* Si(100)-(2×1):H,NH₂ (one of each per dimer, NH₂ at the same end of every dimer in a row), band of the scissor of NH2 bonded to Si (4 modes per cell), computational cell 1.2 nm² in area: GGA-PBEsol intensity-weighted centroid of the harmonic frequencies 1501 cm-1